| formula | space group | case | functional | remark | result |
|---|---|---|---|---|---|
| Mn2Pd9Al | P4/mmm | - | N12 | - | density of states within about 0.4 eV of the Fermi level 0.857 states/eV per atom; spin polarisation near the Fermi level 5.04 %; largest spin moment on one atom 3.708 μB |
| Ca2Pb4TeSe3S2 | Pmm2 | - | DFT-HSE06 | - | energy of formation -1.1 eV per atom |
| Ta6WMo5 | Immm | (001) surface, thickness t = 20.3 Å | DFT-r2SCAN | - | work function 4.7 eV |
| Co2Pt3 | I4/mmm | (110) surface, thickness t = 5.7 Å | MEAM (force field) | - | surface energy 2.3 J/m² |
| InAuAs2 | P-1 | - | DFT-r2SCAN | - | density of states within about 0.4 eV of the Fermi level 0.224 states/eV per atom |
| Nb2W3Mo4 | P-3m1 | (11-20) surface, thickness t = 6.7 Å | DFT-r2SCAN | - | work function 4.7 eV |
| Co4CuSe8 | F-43m | (001) surface, thickness t = 4.9 Å | MACE-MPA-0 (machine-learned potential) | - | surface energy 0.4 J/m² |
| B4P3As | P3m1 | (11-20) surface, thickness t = 8.1 Å | rSCAN | - | ionization potential 5.8 eV |
| HfCoIn5 | P4/mmm | v_In^× center (12-fold site), 28-atom cell, chemical potentials of the pure elements | DFT-PBEsol | - | defect formation energy 0.3 eV |
| Zn5S2SeTe2 | R3m | (11-20) surface, thickness t = 8.1 Å | HISS+SOC | - | ionization potential 6.1 eV |
| LaRu2B2 | Fddd | (010) surface, thickness t = 6.8 Å | DFT-r2SCAN | - | mean distance to the nearest neighbour 2.226 Å; distance between the film's outermost nuclei 5.364 Å; shortest distance between two atoms 2.021 Å |
| Al3N2P | I-4m2 | v_P^× center, 54-atom cell, chemical potentials of the pure elements | DFT-r2SCAN | - | defect formation energy 1.1 eV |
| TiAuAl | I4mm | (110) surface, thickness t = 8.3 Å | DFT-PBEsol | - | density of states within about 0.2 eV of the Fermi level 0.938 states/eV per atom |
| InSO3H | P-1 | - | MS2 | doubtful: it includes the strain energy of another functional's geometry | energy of formation -0.9 eV per atom |
| hafnium disilicide (HfSi2) | C2/c | Ni_Hf center, sublattice concentration 1/10 | DFT-r2SCAN | - | substitution energy 2.6 eV |
| Au2AgIn | I-4m2 | (100) surface, thickness t = 8.2 Å | HSEsol+SOC | doubtful: it includes the strain energy of another functional's geometry | surface energy 1.1 J/m² |